DFT results

revPBE gives RhCu (space group P-6m2) (+2% biaxial strain in the (0001) plane) a density of states within about 0.2 eV of the Fermi energy of 1.369 states/eV per atom, a mean Fermi speed of 2.777 10⁵ m/s, a near-E_F spin polarization of -21.33 % and a maximum local spin moment of 0.287 μ_B.